| crystal | space group | method | reflectance at 450 nm [%] | reflectance at 550 nm [%] | reflectance at 633 nm [%] | reflectance at 650 nm [%] |
|---|---|---|---|---|---|---|
| HfTaTc2 | Fm-3m, #225 | DFT (r2SCAN) | 59 | 52 | 46 | 43 |
| SrBiPtO6 | P312, #149 | DFT (r2SCAN) | 18 | 17 | 13 | 13 |